First-principles data

compound	space group	functional	remark	result
In on In2AsP(001)	-	r2SCAN	-	interface energy 0.371 J/m²
cubic Ge(100) with a hexagonal TlInS2(10-12) overlayer, fit 2	-	r2SCAN+rVV10 with HSE06 band edges	-	valence offset (film less substrate) -1.16 eV; conduction offset (film less substrate) -1.05 eV
P63/mmc YSF(0001) on F-43m GaAs(111)A, fit 3	-	r2SCAN+rVV10	-	work of separation 0.659 J/m²; shortest distance across 2.05 Å; interface dipole 0.262 eV
orthorhombic K2SO4(100) with an orthorhombic AlGaN2(100) [wurtzite (11-20)] overlayer	-	r2SCAN+rVV10 with HSE06 band edges	-	valence offset (film less substrate) 2.42 eV; conduction offset (film less substrate) -0.773 eV
rhombohedral NaLuS2(0001)/trigonal SnSe2(0001) interface	-	r2SCAN+rVV10	-	work of separation 0.404 J/m²; shortest distance across 3.10 Å; interface dipole -2.27 eV
monoclinic MoO2(10-1)/orthorhombic Li2PdO2(001) interface, fit 2	-	r2SCAN+rVV10	this method failed a lab check: work of separation	work of separation 0.470 J/m²
Pnnm CrB4(001) on I-42d AgAlTe2(101)	-	r2SCAN+rVV10	-	shortest distance across 2.24 Å; interface dipole 0.228 eV
P4/nmm PbBrF(001) on Fd-3m Si(110), fit 2	-	r2SCAN+rVV10	-	work of separation 0.464 J/m²; shortest distance across 2.36 Å; interface dipole -0.0993 eV
monolayer MoSeS stacked on monolayer HfNCl	-	HSE06 with r2SCAN's spin-orbit shift	-	computed lower sheet's gap 3.37 eV; computed upper sheet's gap 1.94 eV
zircon-type ZrSiO4(100) with a hexagonal MnTe(10-10) overlayer	-	r2SCAN+rVV10 with HSE06 band edges	-	valence offset (film less substrate) 4.37 eV; conduction offset (film less substrate) -1.05 eV
trigonal HfSe2(0001)/rhombohedral RbLaO2(0001) interface	-	r2SCAN+rVV10	-	work of separation 0.415 J/m²; shortest distance across 3.57 Å; interface dipole 3.34 eV
CrB-type TaB(010)/cubic KCl(100) interface	-	r2SCAN+rVV10	-	shortest distance across 2.64 Å; interface dipole 2.84 eV
zinc silicate-IV	-	HSE06	-	complexity factor of the electrons in HSE06 1; electron mass in HSE06, in the lightest direction 0.37 mₑ; electron mass in HSE06, in the heaviest direction 0.41 mₑ; least vertical distance from the electrons' band to the next, near its edge, in HSE06 1.57 eV; assured complexity factor of the electrons in HSE06 1; assured density-of-states mass of the electrons in HSE06 0.38 mₑ
hexagonal AlN(10-10)/tetragonal Ba2TiSi2O8(110) interface	-	r2SCAN+rVV10	-	work of separation 1.89 J/m²; shortest distance across 1.77 Å; interface dipole 0.186 eV
skutterudite IrAs3(110) with a B3 AlSb(110) overlayer	-	r2SCAN+rVV10 with HSE06 band edges	-	valence offset (film less substrate) -0.618 eV; conduction offset (film less substrate) 0.208 eV
interface between La3Ta and amorphous Al2O3	-	r2SCAN	a learned potential made the glass	work function of the parted electrode 2.69 eV
hexagonal ZnS(10-10) [4H polytype] with an α-SrTa2O6(101) overlayer	-	r2SCAN+rVV10 with HSE06 band edges	-	valence offset (film less substrate) -1.50 eV; conduction offset (film less substrate) -0.138 eV
Zn0.125Cd0.1875Mg0.6875Te/Cd0.3125Hg0.6875Te heterojunction, (001) orientation, at the in-plane lattice constant of MgTe	-	HSE06+SOC	-	electron barrier from the first layer into the second -1.52 eV; hole barrier from the first layer into the second -0.812 eV; computed first layer's gap 2.43 eV; computed second layer's gap 0.0917 eV
rhombohedral KYS2(10-14) with a rhombohedral KPrS2(10-14) overlayer	-	r2SCAN+rVV10 with HSE06 band edges	4f levels left out	valence offset (film less substrate) -0.0426 eV; conduction offset (film less substrate) -0.218 eV
CaPtGa	Pnma	r2SCAN	-	net moment 0.0 μB per atom
orthorhombic LaGaO3(100) with a B3 BeTe(110) overlayer	-	r2SCAN+rVV10 with HSE06 band edges	-	valence offset (film less substrate) 4.18 eV; conduction offset (film less substrate) 1.06 eV
Pm-3m SrMg(111) on P-3m1 TiS2(0001)	-	r2SCAN+rVV10	this method failed a lab check: work of separation	work of separation 2.04 J/m²
hexagonal Sm(0001)/trigonal TiS2(0001) interface	-	r2SCAN+rVV10	this method failed a lab check: work of separation	work of separation 2.77 J/m²
trigonal Se(10-10)/cubic Si(110) interface, fit 3	-	r2SCAN+rVV10	-	work of separation 1.78 J/m²; shortest distance across 2.29 Å; interface dipole -0.436 eV
tetragonal MgF2(100)/orthorhombic La3TaO7(001) interface	-	r2SCAN+rVV10	-	work of separation 0.798 J/m²; shortest distance across 2.01 Å; interface dipole 2.09 eV
P63/mcm Zr5Si3(10-10) on Fm-3m CaS(100)	-	r2SCAN+rVV10 with HSE06 band edges	this method failed a lab check: a barrier's change between two metals on one substrate	electron barrier 0.258 eV; hole barrier 3.14 eV
cubic CsH(100) with a tetragonal CdZnTe2(100) [zincblende (110)] overlayer, fit 4	-	r2SCAN+rVV10 with HSE06 band edges	-	valence offset (film less substrate) -0.292 eV; conduction offset (film less substrate) -1.98 eV
Y in Cu at 500 K	-	r2SCAN	-	free energy of segregation to grain boundaries -1.46 eV; segregation energy at the deepest site -1.65 eV; volume added per dissolved atom 16.6 Å³
LaOI on ZrS2	-	r2SCAN+rVV10 with HSE06 band edges	-	electron barrier from the lower sheet into the upper 2.53 eV
1:2 ordered perovskite barium zinc tantalate	-	r2SCAN	-	shear modulus 74 GPa; Young's modulus 190 GPa
cubic Laves phase LuIr2(110)/face-centered cubic Au(100) interface, fit 4	-	r2SCAN+rVV10	-	work of separation 3.26 J/m²; shortest distance across 2.60 Å; contact potential -0.749 eV
Pm-3m LaB6(111) on P-31m InSiTe3(0001)	-	r2SCAN+rVV10	this method failed a lab check: work of separation	work of separation 0.436 J/m²